First-principles data

Calculations on monoclinic Ca2LaYSe4 (calcium lanthanum yttrium selenide) in P2/m, no. 10 with r²SCAN+rVV10 yield a reflectivity (450 nm) of 10 %, a reflectivity (550 nm) of 9 %, a reflectivity (633 nm) of 13 % and a reflectivity (650 nm) of 14 %.

With r²SCAN+rVV10, we obtain for trigonal CaMnTe2 (calcium manganese telluride) in P-3m1, no. 164 a DOS effective mass md* of the conduction band of 0.84 m_e, a Nc at 300 K of 1.9e+19 cm⁻³, an energy offset of the next same-spin conduction band of 0.00 eV, a hole effective mass mp* of 0.64 m_e, a density of states effective mass of holes of 1.3 m_e and a Nv at 300 K of 3.5e+19 cm⁻³.

Calculations on Ba2YTaO6 in C2/m with DFT-r2SCAN yield a formation enthalpy of -3.5 eV atom⁻¹.

Calculations on hexagonal Sr-Au-Zn-Sn compound Sr2AuZnSn2 in P-6m2, no. 187 with DFT-r2SCAN yield a formation enthalpy of -0.7 eV atom⁻¹.

Calculations on triclinic C24H22Na2O12P4 in P-1, no. 2 with r²SCAN+rVV10 yield an elastic stiffness constant C44 of 6.8 GPa, an elastic stiffness constant C55 of 10.4 GPa, an elastic stiffness constant C66 of 11.2 GPa, an elastic stiffness constant C14 of -3.8 GPa, an elastic stiffness constant C15 of -4.8 GPa and an elastic stiffness constant C16 of -3.6 GPa.

Calculations on CaMg14FeO16 in P4/mmm with r²SCAN+U yield a closest Mg–O contact distance of 2.02 angstrom, a closest Ca–O contact distance of 2.13 angstrom and a closest Fe–O contact distance of 2.13 angstrom.

With DFT-HSE06, we obtain for monoclinic PtSeS in P2_1/m, no. 11 a calculated bandgap energy of 0.7 eV.

Calculations on triclinic C14H12F2N6O2S in P-1, no. 2 with r²SCAN+rVV10 yield a conduction-band effective mass at 8° to the b direction of 3.7 m_e and an effective electron mass at 5° to the a direction of 9.4 m_e.